Within r2SCAN, Fe7Sn in I4/mmm, #139 (-2% uniaxial strain along [001]) is found to have a net magnetic moment μ of 2.2 μ_B/atom.

AlMn in P4/mmm, #123 (+2.4% biaxial strain in the (001) plane, other dimensions held) was studied in PBEsol (remark: not the ground state), where its net magnetic moment μ equals 0.0 μ_B/atom.

Within HSE06, VRuCoAl in P4mm is found to have a net magnetic moment μ of 0.3 μ_B/atom.

Au3Ni4 in C2/m, #12 was studied in LDA, where its net magnetic moment μ equals 0.2 μ_B/atom.

CoNi3Au3In3 in P3m1 was studied in vdW-DF-C09, where its net magnetic moment μ equals 0.1 μ_B/atom.

Mg2MnTeO6 in P1, #1 (spins up-up-down) was studied in optB86b-vdW+U, where its net magnetic moment μ equals 0.2 μ_B/atom.

Within PBEsol, HgFeRh4Al2 in P4/mmm, #123 is found to have a net magnetic moment μ of 0.6 μ_B/atom.

KLa2MnO5 in Immm, #71 (spins 120° spiral) was studied in AM05, where its net magnetic moment μ equals 0.0 μ_B/atom.

CrS in P63/mmc was studied in PBEsol (remark: not the ground state), where its net magnetic moment μ equals 1.2 μ_B/atom.

Rb3MnO4 in I-42m, #121 (on the lattice of K3MnO4) was studied in HSE06, where its net magnetic moment μ equals 0.2 μ_B/atom.

Fe4CoPd3 in P4/mmm was studied in HSE06 (remark: doubtful: it relaxed to a cell whose proportions differ from the given one's by over 8%), where its net magnetic moment μ equals 2.1 μ_B/atom.

Within LDA, CsGdTe2 in P6_3/mmc, #194 is found to have a net magnetic moment μ of 1.8 μ_B/atom.

Co4NiVS8 in R3m was studied in r2SCAN, where its net magnetic moment μ equals 0.2 μ_B/atom.

Na2FeBr4 in Cmmm, #65 (spins 120° spiral) was studied in LDA, where its net magnetic moment μ equals 0.0 μ_B/atom.

Within PBEsol+D3, C14H20CuF12N2O2 in P2/c (at 1.5 GPa) is found to have a net magnetic moment μ of 0.0 μ_B/atom.

U2O2Cl5 in Cmmm was studied in r2SCAN+SOC, where its net magnetic moment μ equals 0.3 μ_B/atom.

Within PBEsol+SOC, LaNd2SnO in P4/mmm, #123 is found to have a net magnetic moment μ of 1.6 μ_B/atom.

Within AM05, PuFe3B2 in P6/mmm, #191 is found to have a net magnetic moment μ of 0.0 μ_B/atom.

Within r2SCAN, CoNiAgCu in Pmm2, #25 (+0.5% uniaxial strain along [001]) is found to have a net magnetic moment μ of 0.6 μ_B/atom.

NdGaO3 in Pnma (+3% biaxial strain in the (001) plane) was studied in PBEsol, where its net magnetic moment μ equals 0.6 μ_B/atom.

BaSrScRuO6 in F-43m, #216 was studied in TASK (remark: not the ground state), where its net magnetic moment μ equals 0.3 μ_B/atom.

MoO2 in Pa-3, #205 was studied in WC, where its net magnetic moment μ equals 0.6 μ_B/atom.

V3Fe in Pm-3n, #223 (on the lattice of V3Rh) was studied in optB86b-vdW, where its net magnetic moment μ equals 0.0 μ_B/atom.

Within r2SCAN, C15 ZrFe2 in Fd-3m is found to have a net magnetic moment μ of 1.2 μ_B/atom. Measurements on it find a saturation moment per atom of 1.04 μB (cubic Laves, polycrystal, 4.2 K, saturation magnetization).